Computed values

WC run on La2AgF8 in C2/m, (010) surface, 11.3 Å film (remark: doubtful: it includes the strain energy of another functional's geometry) finished: surface energy γ = 0.49 J/m²
r2SCAN+SOC run on LaAuGaAl2 in Imm2, (100) facet, 6.5 Å thick film finished: surface energy γ = 1.24 J/m²
LDA run on Ni7GaAs2 in I4/mmm, (100) facet, 7.2 Å thick film (remark: doubtful: it includes the strain energy of another functional's geometry) finished: surface energy γ = 1.80 J/m²
PBEsol run on BaCu2Al in Pmmn, (010) facet, 3.5 Å thick film finished: surface energy γ = 1.05 J/m²
HSE06 run on wolframite-type gallium orthotantalate in P2/c, (010) facet, 16.7 Å thick film finished: surface energy γ = 1.38 J/m²
r2SCAN run on LaOH in F-43m, (110) facet, 9.9 Å thick film finished: surface energy γ = 0.82 J/m²
HSE06 run on MoRu2Ni in Imm2, (100) facet, 6.8 Å thick film (remark: doubtful: it includes the strain energy of another functional's geometry) finished: surface energy γ = 2.88 J/m²
BEEF-vdW run on Ni3Cu4 in C2/m, (100) surface, 8.2 Å film (remark: doubtful: it includes the strain energy of another functional's geometry) finished: surface energy γ = 1.68 J/m²
MACE-MPA-0 (machine-learned potential) run on HfNbNiSi2 in C2/m, (010) surface, 7.6 Å film finished: surface energy γ = 2.24 J/m²
HSEsol run on Pb8Te in I4/mmm, (001) facet, 10.0 Å thick film (remark: doubtful: it includes the strain energy of another functional's geometry) finished: surface energy γ = 0.35 J/m²
PBEsol run on Ti3W3Al2 in R32, (10-10) facet, 6.1 Å thick film finished: surface energy γ = 2.50 J/m²
PBEsol+D3(BJ) run on BaSe2S in P-421m, (100) surface, 7.1 Å film (remark: doubtful: it includes the strain energy of another functional's geometry) finished: surface energy γ = 0.60 J/m²